Calculated properties

MgZnSe₂ in #115, Rh(Mg) center, chemically ordered alloy by r²SCAN+rVV10 (remark: the spin is unsure) -> local moment on the Rh atom (charge 0, in its PAW sphere) 1.90 μB, local moment on the Rh atom (charge -1, in its PAW sphere) 1.45 μB
dissociation of adsorbed MoCl₅ into adsorbed MoCl₄ and Cl on Al-precovered Mo(321) (5.4 Al atoms per nm²), supercell area of 1.11 nm² by rev-vdW-DF2 (remark: this method missed its lab check on clean surfaces' barriers) -> energy of the transition state relative to the gas-phase reactant -4.82 eV
thermal ALD of Ni2Al3 on Al-terminated Ni2Al3(10-11) from NiCp2, then Al(CH3)2Cl, then H2, doses: 10 Pa for 2 s then 100 Pa for 10 s then 100 Pa for 10 s, with 5 s purges by a mean-field microkinetic model on RPBE//rev-vdW-DF2 (worse than guessing on published processes) (remark: this model missed its lab check; the model has no sink for the precursor's carbon, so any that stays limits growth; no growth of Ni2Al3, with solid C favoured; that may be false, as this functional puts deposition too far uphill) -> net Al growth per cycle (200 °C) 0.00 atoms/nm², net Ni growth per cycle (200 °C) 0.00 atoms/nm²
baddeleyite (ZrO₂), nearest-neighbor Mg(Zr)–Ti(Zr) pair, charge 0, atom: O with 1 O at 1.50 Å, 1 Mg at 2.04 Å and 1 Zr at 2.22 Å, 2.0 Å from the defect by r2SCAN meta-GGA -> Bader charge of O (ground state) -0.75 e, change in the Bader charge of O (from the perfect crystal) 0.55 e